Simulation summary

adsorbate-free Cu(111), surface Cu atom (bonded to 9 Cu, and to S of the adsorbate; 0.1 Å above the adsorbate-free surface's top heavy atom) beside intact adsorbed HexSH, coverage 0.67 per nm²
functional: r²SCAN ΔSCF on r²SCAN+rVV10 geometries
remark: its lab check passed, but had no case like this
Cu 2p3/2 binding energy (referenced to the Fermi level, calibrated to one measured line): 932.83 eV
binding energy offset of the copper 2p3/2 photoemission peak from the substrate's own peak: 0.02 eV
initial-state term of ΔE<sub>B</sub>(Cu 2p3/2) relative to the substrate line: 0.08 eV
Cu 2p3/2 final-state shift vs. the substrate line: -0.06 eV

clean (111)-oriented Cu<sub>2</sub>O surface, surface Cu atom (bonded to O, and to N of the adsorbate; 0.4 Å below the adsorbate-free surface's top heavy atom; one of 2 alike) beside intact adsorbed HfCp(NMe2)3, coverage 0.81 per nm²
functional: PBEsol ΔSCF on r²SCAN+rVV10 geometries
remark: its lab check passed, but had no case like this; another termination may be more stable; the surface is metastable, as it has a lower form; partly dissociated, with a bond stretched by over 18%; its calibration, in a metal, may not carry over; less sure for a transition metal in a compound
Cu 2p3/2 binding energy (referenced to the vacuum level of the adsorbate-free surface, calibrated to one measured line): 937.58 eV